According to Stillinger-Weber (force field), CdHgTe2 (P-4m2) has a mixing enthalpy with respect to F-43m CdTe and F-43m HgTe of 0.02 meV/atom.

According to PBEsol+D3, cubic Cd3HgTe4 (cadmium mercury telluride) (P-43m, cubic) (remark: doubtful: it includes the strain energy of another functional's geometry) has a mixing enthalpy with respect to F-43m CdTe and F-43m HgTe of 3.719 meV/atom.